* BaIr2BP (I4mm), neutral Ir vacancy, 25-atom cell: r2SCAN+SOC density of states N(E) averaged over approximately E$_F$ ± 0.4 eV 0.353 states/eV per atom
* V2ReMoS8 (Pmm2), neutral H interstitial, 24-atom cell: rVV10 density of states N(E) averaged over approximately E$_F$ ± 0.4 eV 0.194 states/eV per atom
* Sn$_3$In$_5$Au$_4$ (Fmm2): TPSS density of states N(E) averaged over approximately E$_F$ ± 0.4 eV 0.359 states/eV per atom
* Bi$_2$SbTe$_4$ (Imma): AM05 density of states N(E) averaged over approximately E$_F$ ± 0.4 eV 0.382 states/eV per atom
* MoNbV$_2$Te$_8$ (Pmm2): SCAN+rVV10 density of states N(E) averaged over approximately E$_F$ ± 0.4 eV 0.386 states/eV per atom, spin polarization ratio near the Fermi energy 10.55 %, max. atomic spin moment m$_s$ 1.361 Bohr magnetons
* RhLaMgSi$_2$ (I-4m2), Bi substitutional on Si (Bi$_\text{Si}$), substituted fraction x = 1/10: EV93 density of states N(E) averaged over approximately E$_F$ ± 0.4 eV 0.447 states/eV per atom
* Co$_2$Fe$_7$Y$_3$ (C2/m): r2SCAN density of states N(E) averaged over approximately E$_F$ ± 0.4 eV 0.686 states/eV per atom, spin polarization ratio near the Fermi energy -53.55 %, max. atomic spin moment m$_s$ 2.744 Bohr magnetons
* Sc3Ru2Ni (P4/mmm), Fe substituting for Ni, 1 in 4: r2SCAN+rVV10 density of states N(E) averaged over approximately E$_F$ ± 0.4 eV 0.478 states/eV per atom, spin polarization ratio near the Fermi energy -7.77 %, net spin magnetic moment per cell 2.495 Bohr magnetons, max. atomic spin moment m$_s$ 2.841 Bohr magnetons
* AlNi$_2$V (Fm-3m), Zn substitutional on Al (Zn$_\text{Al}$), substituted fraction x = 1/8: r2SCAN density of states N(E) averaged over approximately E$_F$ ± 0.4 eV 0.926 states/eV per atom
* Mg2Sc3Ag (P4/mmm), neutral H interstitial, 24-atom cell: HSE06 density of states N(E) averaged over approximately E$_F$ ± 0.4 eV 0.627 states/eV per atom
* FeVTa (P4/nbm): HSE06 density of states N(E) averaged over approximately E$_F$ ± 0.4 eV 0.697 states/eV per atom
* Ni$_3$ZrGe$_2$ (P6$_3$/mmc), Hf substitutional on Zr (Hf$_\text{Zr}$), substituted fraction x = 1/6: HSE06 density of states N(E) averaged over approximately E$_F$ ± 0.4 eV 0.444 states/eV per atom